cubic MoPt3 (space group Pm-3m, No. 221)
functional: hybrid DFT (HSE06)
density of states within about 0.4 eV of the Fermi level: 0.524 states/eV per atom
spin polarisation near the Fermi level: 62.24 %
largest spin moment on one atom: 1.843 μB

YLuTa2S8 (space group P2/m), 1 + 1 superlattice
functional: rVV10
volume: 23.0 Å³ per atom